DFT results

* monoclinic Cd3BeS4 (#6): r²SCANh calculated band gap 2.61 eV